Simulation summary

* Ag1 Ca2 Ir1 in P4/mmm, #123: r2SCAN plasma frequency 4.55 eV, rms Fermi velocity 8.10 ×10⁵ m/s, resistivity times mean free path 20.1 ×10⁻¹⁶ Ω m², lowest plasma frequency 4.51 eV, highest plasma frequency 4.56 eV, resistivity times mean free path along best axis 20.0 ×10⁻¹⁶ Ω m²
* Ag6 Cu1 Zn5 in Immm, #71: r2SCAN plasma frequency 8.44 eV, rms Fermi velocity 12.8 ×10⁵ m/s, resistivity times mean free path 9.20 ×10⁻¹⁶ Ω m², lowest plasma frequency 8.07 eV, highest plasma frequency 8.87 eV, resistivity times mean free path along best axis 8.40 ×10⁻¹⁶ Ω m²
* Cu1 Ga2 Mg3 Y3 in P-62m, #189: r2SCAN plasma frequency 3.12 eV, rms Fermi velocity 4.56 ×10⁵ m/s, resistivity times mean free path 24.8 ×10⁻¹⁶ Ω m², lowest plasma frequency 1.85 eV, highest plasma frequency 4.72 eV, resistivity times mean free path along best axis 10.7 ×10⁻¹⁶ Ω m²
* Hf2Pd9Sn in P4/mmm: r2SCAN plasma frequency 2.28 eV, rms Fermi velocity 4.25 ×10⁵ m/s, resistivity times mean free path 44.9 ×10⁻¹⁶ Ω m², lowest plasma frequency 1.38 eV, highest plasma frequency 2.62 eV, resistivity times mean free path along best axis 35.0 ×10⁻¹⁶ Ω m²